optB88-vdW predicts that monoclinic Ag2Cu3Al2 [C2/m, #12] (-3% uniaxial strain along [001], other dimensions held) has a calculated band gap Eg of 0.00 eV. LDA predicts that monoclinic In2AlPAs2 [Cm, #8] has a calculated band gap Eg of 0.62 eV.